* initially bare Ge(100), with buckled dimers (p(2×2)), then modified (added O: 18.8 per nm²), recoil ejection of GeO from the surface, kick along the outward normal to the group GeO as a whole with ligands that it shared with its neighbours, which has 3 Ge-O and 1 O-Ge bonds to the surface and whose Ge lies 1.11 Å below the highest atom, 1.28 nm² cell at 0 K: r²SCAN molecular dynamics (remark: not checked against measurements) estimated residual outward kinetic energy of GeO₂ after escape, for a recoil energy of 18.21 eV 0.10 eV, estimated residual outward kinetic energy of GeO₂ after escape, for a recoil energy of 20.05 eV 3.43 eV